{"compound": "reaction Hf(cyclo[C(CH2)CHCHCHCH])* → Hf* + cyclo[C(CH2)CHCHCHCH]* on Si-terminated HfSi(210) (axes b < c < a)", "method": "rev-vdW-DF2", "Hf-C distance in the transition state (breaking bond) [Å]": 3.55, "magnitude of the transition state's imaginary frequency (rigid slab) [cm-1]": 41, "net Bader charge on the adsorbate in the transition state [e]": -0.61, "zero-point correction to the forward barrier [eV]": -0.06}
{"compound": "the reaction HfCp2Cl* → HfCpCl* + (Cp)* on Hf/N-terminated HfN(100)", "method": "rev-vdW-DF2", "Hf-C distance in the transition state (breaking bond) [Å]": 2.98, "magnitude of the transition state's imaginary frequency (rigid slab) [cm-1]": 85, "net Bader charge on the adsorbate in the transition state [e]": -0.90, "zero-point correction to the forward barrier [eV]": 0.04}